{"compound": "the gas-phase dissociative ionization e⁻ + GaMe2Cl → GaMe2⁺ + Cl + 2 e⁻", "method": "B2GP-PLYP-D3(BJ)//ωB97X-D3(BJ)", "remark": "not checked against measurements", "reaction threshold energy from thermochemistry at 0 K [eV]": 10.57}
{"compound": "gas-phase dissociative electron attachment e⁻ + SiCl(OEt) → Si(OEt) + Cl⁻", "method": "ωB97M-V//ωB97X-D3(BJ)", "remark": "not checked against measurements", "reaction threshold energy from thermochemistry at 0 K [eV]": 1.17}
{"compound": "the gas-phase dissociative electron attachment e⁻ + BCl3(thf) → BCl2(thf)⁻ (rearranged) + Cl", "system": "thf: tetrahydrofuran", "method": "r2SCAN-D4//ωB97X-D3(BJ)", "remark": "not checked against measurements", "reaction threshold energy from thermochemistry at 0 K [eV]": 3.22}
{"compound": "process CS(g) + e⁻ → C⁺(g) + S(g) + 2e⁻", "method": "B2GP-PLYP-D3(BJ)//ωB97X-D3(BJ)", "remark": "not checked against measurements", "reaction threshold energy from thermochemistry at 0 K [eV]": 18.49}
{"compound": "gas-phase dissociative electron attachment e⁻ + Zr(MeCp)2(OMe) → Zr(MeCp)(OMe) + MeCp⁻", "method": "r2SCAN-D4//ωB97X-D3(BJ)", "remark": "not checked against measurements", "reaction threshold energy from thermochemistry at 0 K [eV]": 2.66}
{"compound": "the gas-phase dissociative electron attachment e⁻ + Al(NEt2) → Al⁻ + NEt2", "method": "B2GP-PLYP-D3(BJ)//ωB97X-D3(BJ)", "remark": "not checked against measurements", "reaction threshold energy from thermochemistry at 0 K [eV]": 3.41}
{"compound": "dissociative electron attachment to gas-phase Al(SiH3) giving Al⁻ + SiH3", "method": "r2SCAN-D4//ωB97X-D3(BJ)", "remark": "not checked against measurements", "reaction threshold energy from thermochemistry at 0 K [eV]": 1.63}
{"compound": "reaction ScFCl2(g) + e⁻ → ScFCl⁻(g) + Cl(g)", "method": "ωB97M-V//ωB97X-D3(BJ)", "remark": "not checked against measurements", "reaction threshold energy from thermochemistry at 0 K [eV]": 3.94}
{"compound": "gas-phase reaction e + (InI3)2 → InI3 + InI3⁻ (dissociative attachment)", "method": "PBE0-D3(BJ)//ωB97X-D3(BJ)", "remark": "not checked against measurements", "reaction threshold energy from thermochemistry at 0 K [eV]": -1.40}
{"compound": "gas-phase ion-pair dissociation e⁻ + NHCl → NH⁺ + Cl⁻ + e⁻", "method": "CCSD(T)//ωB97X-D3(BJ)", "remark": "not checked against measurements; a ground state's spin is unsure; spin-contaminated", "reaction threshold energy from thermochemistry at 0 K [eV]": 12.54}
{"compound": "gas-phase electron-impact dissociative ionization GaHCl + e⁻ → Cl⁺ + GaH + 2e⁻", "method": "B2GP-PLYP-D3(BJ)//ωB97X-D3(BJ)", "remark": "not checked against measurements", "reaction threshold energy from thermochemistry at 0 K [eV]": 15.82}
{"compound": "gas-phase dissociative electron attachment e⁻ + HfCpF3 → HfCpF2 + F⁻", "method": "B2GP-PLYP-D3(BJ)//ωB97X-D3(BJ)", "remark": "not checked against measurements", "reaction threshold energy from thermochemistry at 0 K [eV]": 3.39}
{"compound": "gas-phase dissociative ionization e⁻ + GaEt2Cl → GaEtCl⁺ + C2H5 + 2 e⁻", "method": "ωB97M-V//ωB97X-D3(BJ)", "remark": "not checked against measurements", "reaction threshold energy from thermochemistry at 0 K [eV]": 9.79}
{"compound": "the gas-phase ion-pair formation e⁻ + GaHFCl → GaHCl⁺ + F⁻ + e⁻", "method": "CCSD(T)//ωB97X-D3(BJ)", "remark": "not checked against measurements", "reaction threshold energy from thermochemistry at 0 K [eV]": 9.71}
{"compound": "the gas-phase dissociative electron attachment e⁻ + SiF2(NH2)2 → SiF2(NH2)⁻ + NH2", "method": "PBE0-D3(BJ)//ωB97X-D3(BJ)", "remark": "not checked against measurements", "reaction threshold energy from thermochemistry at 0 K [eV]": 3.26}
{"compound": "the gas-phase dissociative ionization e⁻ + LaCl2(NHMe) → LaCl2 + NHMe⁺ (rearranged) + 2 e⁻", "method": "B2GP-PLYP-D3(BJ)//ωB97X-D3(BJ)", "remark": "not checked against measurements", "reaction threshold energy from thermochemistry at 0 K [eV]": 9.84}
{"compound": "the gas-phase dissociative ionization e⁻ + Te(SiH3)Cl → Te(SiH3) + Cl⁺ + 2 e⁻", "method": "CCSD(T)//ωB97X-D3(BJ)", "remark": "not checked against measurements", "reaction threshold energy from thermochemistry at 0 K [eV]": 15.37}
{"compound": "gas-phase dissociative electron attachment e⁻ + CH2SiMe3 → CH3Si(CH2)CH3⁻ + CH3", "system": "parent molecule: trimethylsilylmethyl radical", "method": "ωB97M-V//ωB97X-D3(BJ)", "remark": "not checked against measurements", "reaction threshold energy from thermochemistry at 0 K [eV]": 2.53}
{"compound": "the gas-phase dissociative electron attachment e⁻ + ZnH(NEtMe) → Zn(NEtMe) + H⁻", "method": "ωB97M-V//ωB97X-D3(BJ)", "remark": "not checked against measurements", "reaction threshold energy from thermochemistry at 0 K [eV]": 2.77}
{"compound": "gas-phase dissociative ionization e⁻ + TeHPh → TeH⁺ + Ph + 2 e⁻", "method": "B2GP-PLYP-D3(BJ)//ωB97X-D3(BJ)", "remark": "not checked against measurements", "reaction threshold energy from thermochemistry at 0 K [eV]": 11.71}
{"compound": "the gas-phase ion-pair formation e⁻ + AsHBr2 → AsHBr⁺ + Br⁻ + e⁻", "method": "r2SCAN-D4//ωB97X-D3(BJ)", "remark": "not checked against measurements", "reaction threshold energy from thermochemistry at 0 K [eV]": 8.16}
{"compound": "the gas-phase dissociative ionization e⁻ + ReO2F → ReO2⁺ + F + 2 e⁻", "method": "r2SCAN-D4//ωB97X-D3(BJ)", "remark": "not checked against measurements; a ground state's spin is unsure", "reaction threshold energy from thermochemistry at 0 K [eV]": 15.24}
{"compound": "the gas-phase dissociative ionization e⁻ + C2F5CH2OH → CF3CF2CH2⁺ (rearranged) + OH + 2 e⁻", "system": "parent molecule: 2,2,3,3,3-pentafluoro-1-propanol", "method": "PBE0-D3(BJ)//ωB97X-D3(BJ)", "reaction threshold energy from thermochemistry at 0 K [eV]": 11.95}
{"compound": "gas-phase dissociative ionization e⁻ + ZnMe(NiPr2) → ZnMe⁺ + NiPr2 + 2 e⁻", "method": "B2GP-PLYP-D3(BJ)//ωB97X-D3(BJ)", "remark": "not checked against measurements", "reaction threshold energy from thermochemistry at 0 K [eV]": 10.38}
{"compound": "the gas-phase dissociative ionization e⁻ + MoO2Cl(NMe2) → MoO2(NMe2)⁺ + Cl + 2 e⁻", "method": "PBE0-D3(BJ)//ωB97X-D3(BJ)", "remark": "not checked against measurements", "reaction threshold energy from thermochemistry at 0 K [eV]": 12.31}
{"compound": "gas-phase dissociative ionization e⁻ + TiH(NHMe)3 → TiH(NHMe)2 + NHMe⁺ (rearranged) + 2 e⁻", "method": "r2SCAN-D4//ωB97X-D3(BJ)", "remark": "not checked against measurements", "reaction threshold energy from thermochemistry at 0 K [eV]": 9.81}
{"compound": "ZrF3⁺ + OH + 2e⁻ channel in electron ionization of gas-phase ZrF3(OH)", "method": "B2GP-PLYP-D3(BJ)//ωB97X-D3(BJ)", "remark": "not checked against measurements", "reaction threshold energy from thermochemistry at 0 K [eV]": 13.50}
{"compound": "electron ionization of gaseous SbCl3(OH2) with neutral loss of SbCl3 to leave H2O⁺ and 2 free electrons", "method": "r2SCAN-D4//ωB97X-D3(BJ)", "remark": "not checked against measurements", "reaction threshold energy from thermochemistry at 0 K [eV]": 12.68}
{"compound": "gas-phase dissociative ionization e⁻ + InMe3(NHMe2) → InMe2(NHMe2) + CH3⁺ + 2 e⁻", "method": "B2GP-PLYP-D3(BJ)//ωB97X-D3(BJ)", "remark": "not checked against measurements", "reaction threshold energy from thermochemistry at 0 K [eV]": 12.57}
{"compound": "the gas-phase ion-pair formation e⁻ + CF3NF2 → CF3⁺ + NF2⁻ + e⁻", "system": "parent molecule: pentafluoromethylamine", "method": "B2GP-PLYP-D3(BJ)//ωB97X-D3(BJ)", "remark": "not checked against measurements", "reaction threshold energy from thermochemistry at 0 K [eV]": 10.57}
{"compound": "gas-phase dissociative ionization e⁻ + LaCl3(NHMe2) → LaCl2(NHMe2) + Cl⁺ + 2 e⁻", "method": "B2GP-PLYP-D3(BJ)//ωB97X-D3(BJ)", "remark": "not checked against measurements", "reaction threshold energy from thermochemistry at 0 K [eV]": 18.58}
{"compound": "gas-phase electron-impact dissociative ionization e + POF3 → PF3⁺ + O + 2e", "method": "CCSD(T)//ωB97X-D3(BJ)", "remark": "not checked against measurements", "reaction threshold energy from thermochemistry at 0 K [eV]": 16.92}